DFT results

Q: What does HSE06 give for an I-on-Se substitution (I(Se)) in Zn₃SSeTe (Imm2) (1 in 5)?
A: The calculated widest gap near the Fermi level is 1.966 eV and the calculated gap between filled and empty levels is 0.000 eV.

Q: What does r2SCAN+D3(BJ) give for an Al-on-Mg substitution (Al(Mg)) (next to 2 S and 2 Te) in Mg₂Zn₂S₃Te (Cm) (12.5% Al)?
A: The calculated widest gap near the Fermi level is 2.071 eV and the calculated gap between filled and empty levels is 0.000 eV.